At the r2SCAN shifted to the HSE06 gap level, trigonal lithium gallium tin fluoride (LiGaSnF6) (space group #149) shows an onset of direct absorption at 1 per μm of 5.42 eV, a calculated onset above band gap of 0.21 eV, an onset of direct absorption at 10 per μm of 5.52 eV, a direct absorption at 589 nm of 0.00 per μm and an efficiency of an ideal solar cell 0.5 μm thick by direct absorption of 0.0 %. According to r2SCAN+rVV10, Cs3TmSc2Te6 (space group C2/m) has a nearest neighbours (Sc–Te) of 2.97 Å, a nearest neighbours (Tm–Te) of 3.04 Å and a nearest neighbours (Cs–Te) of 3.72 Å. At the r2SCAN+rVV10 shifted to the HSE06 gap level, tetragonal At4Cs2Eu (space group #139) shows a refractive index at 589 nm (across c) of 1.83 and a refractive index at 589 nm (along c) of 1.82. At the r2SCAN meta-GGA level, monoclinic La4Ni2Pd5 intermetallic (space group #10) shows an interband ε2 (0.5 eV) of 53, an interband ε2 (0.75 eV) of 33, an interband ε2 (1 eV) of 26, an interband ε2 (1.25 eV) of 23, an interband ε2 (1.5 eV) of 19 and an interband ε2 (2 eV) of 17. According to r2SCAN meta-GGA, tetragonal Y2Pd3AgGa4 intermetallic (space group #115) has an absorption of a small sphere in water (400 to 700 nm) of 30 μm²/μm³ and an absorption of a small sphere in water (700 to 1350 nm) of 4.2 μm²/μm³. At the r2SCAN meta-GGA level, Sc2ZrAl (space group P4/mmm) shows a nearest neighbours (Sc–Al) of 2.96 Å and a nearest neighbours (Sc–Zr) of 3.20 Å. At the r2SCAN+rVV10 level, K3Tl3HgBr8 (space group R-3m) shows a hole mass (in the ab plane) of 2.7 m_e and a hole mass (along c) of 0.67 m_e. According to r2SCAN meta-GGA, Ni2SnP (space group Pnma) has a states at the Fermi level of 0.30 per eV per atom. At the r2SCAN+rVV10 level, rhombohedral ordered Rb1.5Li1.5Sb (space group #166) shows an electron mass (in the ab plane) of 0.21 m_e and an electron mass (along c) of 0.22 m_e. At the r2SCAN meta-GGA level, cubic YScRh4 intermetallic (space group #216) shows an elastic constant (C11) of 245 GPa, an elastic constant (C12) of 143 GPa and an elastic constant (C44) of 87.0 GPa. At the r2SCAN+rVV10 level, hexagonal ordered W0.5Mo0.5SeS (space group #187) shows an electron effective mass of 0.44 electron masses. According to r2SCAN meta-GGA, tetragonal Y5Ir2Pb intermetallic (space group #140) has a resistivity times mean free path along worst axis of 28.2 ×10⁻¹⁶ Ω m² and a spin polarisation of current of -18 %. At the r2SCAN meta-GGA level, cubic WNi4Pt intermetallic (space group #216) shows a unscreened plasma energy of free electrons of 3.34 eV, a lowest plasmon of 17.54 eV, a plasmonic quality −ε1/ε2 at 633 nm of 0.18, a sunlight absorbed by an opaque piece of 33 %, a daylight through a 10 nm film of 11 % and a mean interband ε2 from 800 to 2500 nm of 71. At the r2SCAN meta-GGA level, hexagonal zirconium cobalt silicide (Zr2Co3Si) (space group #194) shows a wavelength (dip in reflectance) of 520 nm and a reflectance (dip in reflectance) of 54 %. At the r2SCAN meta-GGA level, orthorhombic GeNORb (space group #29) shows a distance to the next valence band of 0.00 eV. According to r2SCAN meta-GGA, cubic NbRhIrCu intermetallic (space group #216) has a states at the Fermi level of 0.18 per eV per atom. At the r2SCAN+rVV10 level, rhombohedral tin telluride (Sn3Te4) (space group #166) shows a bulk modulus of 32 GPa. At the HSE06 hybrid DFT level, trigonal barium strontium sulfide (Ba2SrS3) (space group #164) shows a calculated least direct gap of 3.40 eV and a calculated band gap with spin-orbit coupling of 3.12 eV. At the r2SCAN+U level, KV6O11 (space group P21) shows a mean Bader basin volume (K) of 15.9 Å³, a mean Bader basin volume (V) of 7.5 Å³ and a mean Bader basin volume (O) of 11.8 Å³. According to r2SCAN meta-GGA, tetragonal lanthanum gallium arsenide (La5Ga2As) (space group #140) has a magnetisation of 0.024 T and a spin polarisation at Fermi level of 13 %. At the r2SCAN meta-GGA level, Sc3Te (space group P4/mmm) shows a wavelength (dip in reflectance) of 490 nm and a reflectance (dip in reflectance) of 37 %. According to r2SCAN meta-GGA, Li6Pb2O7 (space group P-1) has a volume of 11.4 Å³ per atom. At the r2SCAN meta-GGA level, rhombohedral strontium palladium tin arsenide (Sr2Pd6SnAs) (space group #166) shows an electrons per atom (filled shells, Pd 4d) of 9.4, a band centre from the Fermi level (filled shells, Pd 4d) of -2.91 eV, an electrons per atom (filled shells, Sn 5s) of 1.4, a band centre from the Fermi level (filled shells, Sn 5s) of -8.37 eV, an electrons per atom (filled shells, Sn 5p) of 3.0 and a band centre from the Fermi level (filled shells, Sn 5p) of -3.11 eV. According to HSE06 hybrid DFT, rhombohedral BaClF6P (space group #160) has a calculated least direct gap of 7.03 eV and a calculated band gap with spin-orbit coupling of 7.03 eV.